With r2SCAN+rVV10, we obtain for Li3CeBi2 (space group P-3m1) a shear modulus of elasticity of 30 GPa and an E of 72 GPa.
Calculations on MgGaO4B (space group Pnma) (ion: H, by: interstitial, directions: 1) with a search for hops corrected in HSE06 (with a learned potential, which alone relaxed some or all structures) yield an Em (H_i, lowest-barrier path, HSE06) of 0.06 eV.
Calculations on Er2Te4O11 (space group C2/c) with r2SCAN yield an optical dielectric constant of 4.43, a lowest zone-center optical phonon frequency of 40 1/cm and a frequency of the highest optical mode at the Γ point (LO–TO splitting included) of 817 1/cm.
Calculations on the (031) facet of ScNiCu intermetallic (space group Imma) (no spin) with r2SCAN yield a work function of 3.59 eV.
With HSE06, we obtain for Na2SiO3 (space group Cmc21) a calculated minimum direct band gap of 6.12 eV.
With r2SCAN+rVV10, we obtain for BaTe2F10 (space group C2/c) a density of 5.05 g/cm^3, an energy above the lowest-energy combination of other phases of -35 meV/atom and a cohesion energy of 4.04 eV/atom.
Calculations on CeAuAl3 (space group I4mm) with r2SCAN yield a formation energy per atom of -0.68 eV/atom.
Calculations on the (11-26) facet of manganese zirconium oxide MnZrO3 (space group R3c) with r2SCAN+U yield a γ_surf of 1.49 J m⁻².
With PBEsol, we obtain for the (20-3) facet of calcium lanthanum scandium oxide CaLa8Sc7O24 (space group P-1) a γ_surf of 1.08 J m⁻².
With PBEsol, we obtain for the silver hafnium nitride AgHf23N12 (space group Pmm2) a density of 13.38 g/cm^3, an energy above the lowest-energy combination of other phases of 102 meV/atom and a density of states at the Fermi energy of 0.41 per eV per atom.
With r2SCAN, we obtain for the copper magnesium tin telluride Cu2MgSnTe4 (space group I-4) a total magnetic moment per atom of 0.00 μB per atom.
With r2SCAN+rVV10, we obtain for Y2C electride (space group R-3m) an E_surf for the lowest-energy termination of the most easily formed face of 0.99 J m⁻² and a work function Φ for the most stable facet and termination of 4.00 eV.
With OFR2, we obtain for Fe5Co3 intermetallic (space group Im-3m) a density of 8.50 g/cm^3 and a density of states at the Fermi energy of 0.30 per eV per atom.
With r2SCAN+rVV10, we obtain for the potassium copper telluride KCuTe (space group P4/nmm) a total magnetic moment per atom of 0.00 μB per atom.
Calculations on TaSb3O8 (space group Pc) with r2SCAN yield a calculated energy band gap of 2.80 eV.
Calculations on ZnGa2S4 (space group P-42m) with r2SCAN yield an electronic dielectric permittivity εel (r2SCAN meta-GGA) of 5.55.
With G0W0 from r2SCAN, we obtain for zircon-type ScPO4 (space group I41/amd) (start: r²SCAN) a smallest direct quasiparticle gap from G0W0 on top of r2SCAN of 8.29 eV and a direct QP gap minus fundamental QP gap (G_0W_0 from r2SCAN) of 0.27 eV.
With r2SCAN, we obtain for the lithium tantalum niobium oxide Li4Ta3NbO12 (space group R3) a formation energy per atom of -2.91 eV/atom.
Calculations on Na on Sr's site in SrO3 (space group Aea2) with the study of a defect (r2SCAN, against HSE06's band edges, with one trapped carrier's self-interaction removed) yield a defect formation energy E_f (EF at midgap, most favorable chemical potentials) of -0.81 eV.
With r2SCAN, we obtain for MnCu3 (space group Pm-3m) an atomic volume of 12.4 Å^3/atom.
With r2SCAN, we obtain for the calcium scandium hafnium nitride CaSc7Hf16N16 (space group Fmmm) a density of 10.04 g/cm^3, an energy above the lowest-energy combination of other phases of 152 meV/atom, a cohesion energy of 6.77 eV/atom and a density of states at the Fermi energy of 0.49 per eV per atom.
With r2SCAN, we obtain for the (010) facet of tantalum niobium boride TaNb15B16 (space group Cmm2) a γ_surf of 3.32 J m⁻².
Calculations on the calcium aluminum tin oxide Ca2Al2Sn2O9 (space group Pbcn) with r2SCAN yield a total magnetic moment per atom of 0.00 μB per atom.
Calculations on the (001) facet of TlSbP2Se6 (space group P21) with r2SCAN+rVV10 yield a γ_surf of 0.31 J m⁻².
With r2SCAN+rVV10, we obtain for the (001) facet of osmium tungsten sulfide OsW7S16 (space group Cm) a γ_surf of 0.19 J m⁻².
With r2SCAN, we obtain for HfNi6Si4 (space group P-6m2) a formation energy per atom of -0.64 eV/atom.
With band alignment (HSE06, as a correction to r2SCAN+rVV10), we obtain for the (001) facet of MgCu2GeTe3S (space group Cm) a CBM energy above the H⁺/H₂ level at pH 7 (HSE06) of 0.12 eV, a VBM offset below the O₂/H₂O redox level at pH 7 (HSE06) of -0.15 eV and a lower of the HER and OER driving forces at pH 7 for the most stable facet (HSE06) of -0.15 eV.
Calculations on the (201) facet of Ti3Rh5 intermetallic (space group Pbam) with r2SCAN (remark: on (201), O next to Ti, H to Rh and Ti) yield a dissociation barrier of adsorbed H2O (r2SCAN) of 0.32 eV and a DFT-r2SCAN transition-state energy for bond cleavage in H2O of -0.686 eV.
With r2SCAN+rVV10, we obtain for the cesium silver zirconium telluride CsAgZrTe3 (space group P21/m) a total magnetic moment per atom of 0.00 μB per atom.
With HSE06, we obtain for the calcium nitride Ca3N2 (space group R-3c) a calculated energy band gap of 1.72 eV. Experimentally, Ca3N2 (α, anti-bixbyite, Ia-3) has a band gap of 1.55 eV.
With r2SCAN+rVV10, we obtain for pilsenite (Bi4Te3) (space group R-3m) a shear modulus of elasticity of 22 GPa and an E of 55 GPa.
Calculations on Ca2Pd12Ge7 (space group P-6) with r2SCAN yield a density of 8.92 g/cm^3, an energy above the lowest-energy combination of other phases of 3 meV/atom, a cohesion energy of 4.48 eV/atom and a density of states at the Fermi energy of 0.42 per eV per atom.